Computed values

crystal & symmetry & system & functional & result \\
\hline
InAl2As2Sb & Pm, #6 & - & B1WC & computed lowest direct bandgap 0.993 eV \\
ScAgCr2O8 & I-4m2 & at 7.5 GPa & r2SCAN & computed lowest direct bandgap 0.537 eV \\
Ba3Sr3P3ICl2 & Cm, #8 & -3.6% biaxial strain parallel to (001) & HSE06 & computed lowest direct bandgap 2.012 eV; elastic strain energy 18.25 meV/atom; average of the two in-plane principal stresses (tension taken as positive) -2.418 GPa \\
In2GaAs3 & Cmc21, #36 & - & HSE06 & computed lowest direct bandgap 0.600 eV \\